Simulation summary

Co3Ga2Sn2 (R-3m) by PET-OMat-S (machine-learned potential) -> C44 51.92 GPa, VRH Poisson's ratio 0.326, longitudinal acoustic velocity (polycrystalline average) 4.685 km s⁻¹, v_t (polycrystal) 2.380 km s⁻¹, Θ_D (elastic) 320.4 K